Calculated properties

When an isolated slab with 8 metal-atom layers built from bulk P21/c HfO2 in the (110) orientation (per face and per 38 Å² cell: 2 O exchanged, each for 2 F) is calculated with r2SCAN+rVV10 (remark: not checked against measurements; the k-mesh can miss a band edge), the mean IE of the two faces is 9.88 eV, the electron affinity χ (two-surface average) is 5.08 eV and the computed electronic band gap (counting any surface states) is 4.79 eV. When an isolated slab with 8 metal-atom layers built from bulk P21/c ZrO2 in the (011) orientation (38 Å² surface cell, each side modified by 1 × (−3 O, +2 N)) is calculated with one-shot HSE06 on r2SCAN+rVV10 orbitals and geometries (remark: this method missed its lab check; the k-mesh can miss a band edge), the ionisation energy from the bulk band edge (mean of both faces) is 6.56 eV.